Computed values

When Dy2MgSi2 [P4/mbm] is calculated with r2SCAN meta-GGA, the ρ is 6.25 g cm⁻³, the energy relative to the most stable decomposition products is -53 meV atom⁻¹ and the D(E_F) is 0.29 per eV per atom.
We ran r2SCAN+U on Y3MoO7 [C2221] (remark: the magnetic order is undecided) and found that its largest atomic magnetic moment is 0.53 μB, its net magnetization is 0.08 T and its energy advantage of parallel spin alignment over the best alternative arrangement is 0.0 meV per magnetic atom.
We ran r2SCAN meta-GGA on a (10-11)-oriented Li6NbO6Rb surface [R-3m] and found that its surface energy per unit area is 0.63 J/m2.
We ran r2SCAN meta-GGA on a (131)-oriented InMg2Sn3 surface [Cmmm] and found that its WF is 3.92 eV.